Crystal & System & Functional & Remark & Energy relative to the wurtzite film [meV per formula unit] \\
\hline
(Zn, Zr) co-doped layered hexagonal AlN with 16.7% Zn and 16.7% Zr on the cation sites, layers held flat & epitaxially strained to the (0001) plane of the wurtzite phase at +2% biaxial strain, single Al32Zn8Zr8N48 SQS & DFT (LDA) & not checked against measurements & 169.1 \\
(Mg, Hf) co-doped layered hexagonal GaN with 8.33% Mg and 8.33% Hf on the cation sites, layers held flat & epitaxially strained to the (0001) plane of the wurtzite phase at +2% biaxial strain, single Ga40Mg4Hf4N48 SQS & DFT (r2SCAN) & not checked against measurements & 345.7 \\